First-principles data

PBE run on CdZnTe2 [R3m], (11-20) surface, 4.5 Å film finished: mean nearest-neighbor separation = 2.656 Å, film thickness (nucleus to nucleus) = 2.955 Å, closest atom–atom distance = 2.600 Å
MACE-MPA-0+D3(BJ) (machine-learned potential) run on Li4Cd2SiGeO8 [Pm], neutral missing O atom (v_O) (site 4 of 6), 32-atom cell, chemical potentials of the pure elements finished: formation enthalpy = 4.20 eV
PBEsol run on TaNb2CN2 [Imm2], (010) surface, 4.4 Å film (remark: doubtful: it includes the strain energy of another functional's geometry) finished: surface formation energy = 1.65 J/m2
LDA run on Fe2CoNiB2 [Fmm2], (110) face, thickness t = 7.0 Å finished: surface formation energy = 3.17 J/m2
PBE run on zinc-blende AlP [F-43m], neutral Al vacancy, 54-atom cell (remark: doubtful: the moment doesn't fit the electron count, so bands are partly filled on this k-mesh) finished: calculated max. energy gap near E_F = 1.137 eV, calculated HOMO-LUMO gap = 0.000 eV [experiment: undoped AlP (F-43m): band gap = 2.45 eV (300 K)]
PBEsol run on Au3CuSn4 [C2/m] finished: average volume per atom = 21.5 Å³ per atom
PBE run on GaAl5Sb2As4 [Pmm2] finished: reciprocal of the direction-averaged inverse hole effective mass = 0.199 mₑ, mixing energy relative to GaAl5As6 and GaAl5Sb6 in the Pmm2 structure = 16.13 meV atom⁻¹
WC run on Pb2SeS [P4/mmm] finished: Debye characteristic temperature from elastic data = 214.3 K